First-principles data

LaYAl2O6 (No. 155), (10-10) biaxial strain, ε = -3%
functional: DFT (PBEsol)
remark: doubtful: the cells may differ in a second way, such as a distortion that only some of them made, so their differences needn't come from the stated change
CBM effective mass: 0.92 m₀